DFT results

With r2SCAN ΔSCF on r2SCAN+rVV10 geometries, we obtain for a Ti atom (in C11H19O2Ti; bonded to 2 O and 5 C, and to O of the surface) of the adsorbed product of the step O-Ti(C5Me5)(OMe)2* + H2O → O-Ti(C5Me5)(OH)(OMe)* + MeOH (earlier: Ti(C5Me5)(OMe)3 binds at O-H and loses OMe as MeOH) on hydroxylated anatase TiO2(001) at a terminal OH coverage of 4.7 nm⁻² (adsorbed at an areal density of 0.78/nm²) (remark: not checked against measurements; the real surface's full reconstruction is left out; the product may have lower forms; less sure for a transition metal in a compound) a core-level Ti 2p3/2 binding-energy shift (relative to Ti bonded to 3 O and 5 C in gaseous Ti(C5Me5)(OMe)3) of 0.96 eV, an initial-state part of the Ti 2p3/2 shift (relative to Ti bonded to 3 O and 5 C in gaseous Ti(C5Me5)(OMe)3) of 1.97 eV and a final-state (screening) part of the Ti 2p3/2 shift (relative to Ti bonded to 3 O and 5 C in gaseous Ti(C5Me5)(OMe)3) of -1.01 eV.